First-principles data

Formula & Case & Theory & Remark & Equilibrium charge state for E$_{F}$ = E$_{VBM}$ of a-InGaZnO$_{4}$ [e] & Stable charge state at the CBM of amorphous InGaZnO$_{4}$ [e] \\
\hline
F_i near the a-Al$_{2}$O$_{3}$/a-InGaZnO$_{4}$ interface & 6.3 Å into the amorphous InGaZnO4 from interface 2, bonded to 2 In at charge +1, bonded to 2 In + 1 Zn at charge -1 & HSE06 & one site in one model; shallow levels aren't counted; includes a wider rearrangement of the stack; the defect moves or rebonds away from this site; its depth differs with its charge & 1 & -1 \\